DFT results

## orthorhombic Mo2Ni6P3 in Pmmn, No. 59, r2SCAN-relaxed structure, a < c < b
r2SCAN results
Sharvin conductance per unit area through the (001) plane: 0.320 ×10¹⁵ S/m²
Sharvin conductance per unit area through the (100) plane: 0.402 ×10¹⁵ S/m²
Sharvin conductance per unit area through the (010) plane: 0.287 ×10¹⁵ S/m²
Sharvin conductance per unit area through the (110) plane: 0.396 ×10¹⁵ S/m²
Sharvin conductance per unit area through the (101) plane: 0.387 ×10¹⁵ S/m²
Sharvin conductance per unit area through the (011) plane: 0.319 ×10¹⁵ S/m²

## C15 CuBe2, r2SCAN-relaxed structure
r2SCAN results
Sharvin conductance per unit area through the (001) plane: 0.573 ×10¹⁵ S/m²
Sharvin conductance per unit area through the (110) plane: 0.560 ×10¹⁵ S/m²
Sharvin conductance per unit area through the (111) plane: 0.552 ×10¹⁵ S/m²

## V3GeC in Cmcm, r2SCAN structure, axes a < c < b
LAK results
Sharvin conductance per unit area through the (001) plane: 0.608 ×10¹⁵ S/m²
Sharvin conductance per unit area through the (100) plane: 0.352 ×10¹⁵ S/m²
Sharvin conductance per unit area through the (010) plane: 0.384 ×10¹⁵ S/m²
Sharvin conductance per unit area through the (110) plane: 0.356 ×10¹⁵ S/m²
Sharvin conductance per unit area through the (101) plane: 0.430 ×10¹⁵ S/m²
Sharvin conductance per unit area through the (011) plane: 0.581 ×10¹⁵ S/m²

## orthorhombic NaPd3Si2 in Imm2, No. 44, crystal structure from r2SCAN, cell edges c, a, b in order of increasing length
PBEsol results
Sharvin conductance per unit area through the (111) plane: 0.276 ×10¹⁵ S/m²